{"compound": "a regular Ga-O bond near the interface of SiO2 on the polar faces of GaN", "system": "0.0 Å into the GaN from interface 1, the Ga face, (0001), of GaN against SiO2, total charge 0, reaction: among the atoms of Ga-O + HF, a step that breaks Ga-O, Ga-F and O-H and forms Ga-F, Ga-O and O-H", "method": "RPBE", "remark": "one path at one site in one model; may include a change elsewhere in the stack; not checked against measurements", "initial-state energy on the reaction path, measured from the bare neutral site and isolated HF [eV]": -0.37, "EFS relative to neutral site + HF(g) [eV]": -1.13}
{"compound": "an O vacancy near the interface of GeO2 on Ge(001)", "system": "2.1 Å into the amorphous GeO2 from interface 1, total charge 0, reaction: Ge-Ge + HF → Ge-F + H-Ge", "method": "RPBE", "remark": "one path at one site in one model; the reactants have a lower arrangement; not checked against measurements", "initial-state energy on the reaction path, measured from the bare neutral site and isolated HF [eV]": 0.35}